Simulation summary

| Crystal | Space group | Theory | Remark | Result |
|---|---|---|---|---|
| Gd3CuAg2O6 | C2/m | MACE-MPA-0 (machine-learned potential) | - | shear modulus (Hill average) 30.36 GPa; Young's modulus (Hill average) 83.13 GPa; highest zone-centre vibration of the computed cell 574.4 cm⁻¹; energy of mixing from GdCuO2 and GdAgO2 in the R-3m structure 14.39 meV/atom; Poisson's ratio (Hill average) 0.369; longitudinal speed of sound in a polycrystal 4.646 km/s |
| SrAl2Te4 | I422 | GGA-PBEsol | - | shear modulus (Hill average) 17.31 GPa; Young's modulus (Hill average) 43.10 GPa; elastic constant C11 39.52 GPa; elastic constant C12 19.80 GPa; elastic constant C13 16.77 GPa |
| PdCu4 | I4/m | MACE-MPA-0 (machine-learned potential) | - | shear modulus (Hill average) 48.59 GPa; Young's modulus (Hill average) 130.9 GPa; elastic constant C11 194.7 GPa; elastic constant C12 105.5 GPa; elastic constant C13 127.1 GPa; elastic constant C33 172.7 GPa |
| FeAsF6 | R-3 | GGA-PBEsol | not the ground state | shear modulus (Hill average) 24.81 GPa; Young's modulus (Hill average) 49.73 GPa; elastic constant C11 44.32 GPa; elastic constant C12 -17.94 GPa; elastic constant C13 15.35 GPa; elastic constant C33 67.66 GPa |